Computed values

Compound & Space group & System & Functional & Remark & Result \\
\hline
Ta$_{2}$C & P$\bar{3}$m1, no. 164 & interstitial Li atom & PBEsol on r²SCAN geometries & not checked against measurements & solution energy of Li relative to bulk Li 3.49 eV \\
RhSi & Pnma, no. 62 & W at the Rh position & DFT-r2SCAN & not checked against measurements & solution energy of W relative to bulk W and bulk Rh 2.55 eV \\
interstitial Mn in amorphous Si$_{2}$N$_{2}$O & - & charge 0, mean over cells' lowest sites & PBEsol on r²SCAN geometries & not checked against measurements; a learned potential made the glass; the guest binds to a flaw of the glass in some cells; the glass settled further in some cells; this method may prefer other sites & solution energy referenced to bulk Mn 1.42 eV; solution energy relative to a free Mn atom -3.13 eV \\
NiSi$_{2}$ & Fm$\bar{3}$m, no. 225 & Li at the Ni position & optB86b-vdW on r²SCAN geometries & not checked against measurements & solution energy of Li relative to bulk Li and bulk Ni 2.35 eV \\
extra Ni atom in organosilicate glass (SiCOH) with CH$_{2}$ as a quarter of its bridges & - & charge -1, Fermi level at mid-gap, mean over cells' lowest sites & PBEsol on r²SCAN geometries & not checked against measurements; the glass is a bond-switching model & solution energy referenced to bulk Ni 4.58 eV; solution energy relative to a free Ni atom -0.88 eV \\
HfC & Fm$\bar{3}$m, no. 225 & Fe at the C position, rich limits set by the pure elements or spontaneous vacancies, ignoring other compounds & RPBE on r²SCAN geometries & not checked against measurements & solution energy of Fe under Hf-rich conditions, relative to bulk Fe 4.39 eV; solution energy of Fe under C-rich conditions, relative to bulk Fe 5.51 eV \\
ZrSi$_{2}$ & Cmcm, no. 63 & Os at the Zr position, rich limits set by the pure elements or spontaneous vacancies, ignoring other compounds & DFT-r2SCAN & not checked against measurements & solution energy of Os under Zr-rich conditions, relative to bulk Os 2.94 eV; solution energy of Os under Si-rich conditions, relative to bulk Os 1.36 eV \\
interstitial B in amorphous Ta$_{40}$W$_{35}$Si$_{25}$ & - & relaxed from the largest voids, mean over sites & PBEsol on r²SCAN geometries & not checked against measurements; a learned potential made the glass; the glass settled further at some sites & solution energy referenced to bulk B -0.62 eV \\
interstitial Ir in amorphous Si$_{2}$N$_{2}$O & - & charge +2, Fermi level at mid-gap, mean over cells' lowest sites & PBEsol on r²SCAN geometries & not checked against measurements; a learned potential made the glass; the guest binds to a flaw of the glass in some cells & solution energy referenced to bulk Ir 5.64 eV; solution energy relative to a free Ir atom -2.73 eV \\
VSi$_{2}$ & P6$_{2}$22, no. 180 & interstitial P atom, most stable site, P next to 4 Si and 4 V, P taken from P2 gas & RPBE on rescaled r²SCAN geometries & not checked against measurements & solution energy without ZPE correction 3.22 eV; solution energy with zero-point vibrational energy (ZPVE) evaluated at the r2SCAN level 3.27 eV \\
TiB$_{2}$ & P6/mmm, no. 191 & Ga at the B position, rich limits set by the pure elements or spontaneous vacancies, ignoring other compounds & DFT-r2SCAN & not checked against measurements; may not be converged with the cell's size & solution energy of Ga under Ti-rich conditions, relative to bulk Ga 2.46 eV; solution energy of Ga under B-rich conditions, relative to bulk Ga 4.14 eV \\
Ni$_{2}$Al$_{3}$ & P$\bar{3}$m1, no. 164 & La at the Ni position & optB86b-vdW on r²SCAN geometries & not checked against measurements & solution energy of La relative to bulk La and bulk Ni 2.96 eV \\
Ti5Si3 & P63/mcm & S trapped at a vacancy of Si, S next to 9 Ti and 2 Si, including the vacancy's formation, S taken from S2 gas, removed Si referred to the pure element & PBEsol on rescaled r²SCAN geometries & not checked against measurements & solution energy without ZPE correction -1.67 eV; solution energy with zero-point vibrational energy (ZPVE) evaluated at the r2SCAN level -1.64 eV \\
Ti$_{2}$CN & I4$_{1}$/amd, no. 141 & interstitial Cr atom, an ordered alloy & PBEsol on r²SCAN geometries & not checked against measurements & solution energy of Cr relative to bulk Cr 6.93 eV \\
Ta$_{5}$N$_{6}$ & P6$_{3}$/mcm, no. 193 & Fe at the Ta position, the lowest of the inequivalent sites & RPBE on r²SCAN geometries & not checked against measurements & solution energy of Fe relative to bulk Fe and bulk Ta 1.39 eV \\
non-crystalline Ta$_{3}$N$_{5}$ & - & one Ar atom, at one cell's lowest site, centred 2.82 Å from the nearest atom of the undisturbed glass, closest contact Ar to N 2.90 Å & rev-vdW-DF2 on r²SCAN+rVV10 geometries & not checked against measurements; a learned potential made the glass & energy of solution from the gas phase (negative if energetically favourable) 0.17 eV \\
OsAl & Pm-3m & P trapped at a vacancy of Os, P next to 7 Os and 4 Al, one Al atom moved from its own site to a site of Os, including the vacancy's formation, P taken from PH3 with release of H2, removed Os referred to the pure element & RPBE on rescaled r²SCAN geometries & not checked against measurements & solution energy without ZPE correction 0.56 eV; solution energy with zero-point vibrational energy (ZPVE) evaluated at the r2SCAN level 0.38 eV \\
interstitial Ag in amorphous Si$_{2}$N$_{2}$O & - & charge +1, Fermi level at mid-gap, mean over cells' lowest sites & PBEsol on r²SCAN geometries & not checked against measurements; a learned potential made the glass; the guest binds to a flaw of the glass in some cells; this method may prefer other sites & solution energy referenced to bulk Ag 1.71 eV; solution energy relative to a free Ag atom -1.37 eV \\
MoN & Pnma, no. 62 & Zn at the N position & optB86b-vdW on r²SCAN geometries & not checked against measurements; the perfect host can distort, which makes this less sure & Zn impurity formation energy, referenced to bulk Zn and N$_{2}$ 5.26 eV \\
Ni & Fm$\bar{3}$m, no. 225 & interstitial S atom, ferromagnetic, most stable site, S next to 6 Ni, S taken from H2S with release of H2 & r²SCAN on rescaled RPBE geometries & not checked against measurements; this functional tends to overestimate metals' moments & solution energy without ZPE correction 2.70 eV; heat of solution with the ZPE correction calculated in RPBE 2.64 eV \\
Ta2AlC & P63/mmc & interstitial In & DFT-r2SCAN & not checked against measurements; it pushes an atom of Al off its site & solution energy of In relative to bulk In 2.86 eV \\
CuAl2 & I4/mcm & Sc on Al's site & optB86b-vdW on r²SCAN geometries & not checked against measurements & solution energy of Sc relative to bulk Sc and bulk Al -0.77 eV \\
NbSi$_{2}$ & P6$_{2}$22, no. 180 & Hf at the Nb position, rich limits set by the pure elements or spontaneous vacancies, ignoring other compounds & PBEsol on r²SCAN geometries & not checked against measurements & solution energy of Hf under Nb-rich conditions, relative to bulk Hf 0.17 eV; solution energy of Hf under Si-rich conditions, relative to bulk Hf -1.81 eV \\
non-crystalline Na$_{2}$Si$_{2}$O$_{5}$ & - & one N2 molecule, at one cell's lowest site, centred 2.31 Å from the nearest atom of the undisturbed glass, closest contact N to Na 2.61 Å & r²SCAN+rVV10 & not checked against measurements; a learned potential made the glass; bonds of the glass change & energy of solution from the gas phase (negative if energetically favourable) -0.05 eV; zero-point energy (ZPE) contribution to the energy of solution 0.04 eV \\
Ni$_{3}$Si & Pm$\bar{3}$m, no. 221 & Fe at the Si position, rich limits set by the pure elements or spontaneous vacancies, ignoring other compounds & RPBE on r²SCAN geometries & not checked against measurements & solution energy of Fe under Ni-rich conditions, relative to bulk Fe 0.03 eV; solution energy of Fe under Si-rich conditions, relative to bulk Fe 1.73 eV \\
V$_{2}$AlC & P6$_{3}$/mmc, no. 194 & Ga at the C position & RPBE on r²SCAN geometries & not checked against measurements & Ga impurity formation energy, referenced to bulk Ga and diamond 5.29 eV \\
extra Mn atom in porous organosilicate glass (SiCOH) with two methyl groups to three Si & - & charge +2, Fermi level at mid-gap, mean over cells' lowest sites & PBEsol on r²SCAN geometries & not checked against measurements; the glass is a bond-switching model & solution energy referenced to bulk Mn 3.86 eV; solution energy relative to a free Mn atom -0.69 eV \\
an extra Si atom in amorphous W2C & - & relaxed from the largest voids, mean over sites & DFT-r2SCAN & not checked against measurements; a learned potential made the glass; an estimate, as the glass settled further at some sites; the glass settled further at some sites & solution energy referenced to bulk Si 0.46 eV \\
interstitial Ge in amorphous Si$_{2}$N$_{2}$O & - & charge +2, Fermi level at mid-gap, mean over cells' lowest sites & DFT-r2SCAN & not checked against measurements; a learned potential made the glass; the guest binds to a flaw of the glass in some cells & solution energy referenced to bulk Ge 3.32 eV; solution energy relative to a free Ge atom -0.56 eV \\
TaSi$_{2}$ & P6$_{2}$22, no. 180 & interstitial Cl atom, most stable site, Cl next to 6 Si and 2 Ta, host Si displaced off the lattice sites, Cl taken from Cl2 gas & DFT-r2SCAN & not checked against measurements & solution energy without ZPE correction 6.69 eV; dissolution energy including zero-point vibrational energy 6.72 eV \\
IrO$_{2}$ & P4$_{2}$/mnm, no. 136 & vanadium at the Ir position & optB86b-vdW on r²SCAN geometries & not checked against measurements & solution energy of V relative to bulk V and bulk Ir -4.61 eV \\
an extra W atom in amorphous SiO2 & - & charge +2, Fermi level at mid-gap, mean over cells' lowest sites & DD-PBE0 on r²SCAN geometries & not checked against measurements; a learned potential made the glass; this method may prefer other sites & solution energy relative to a free W atom -1.94 eV \\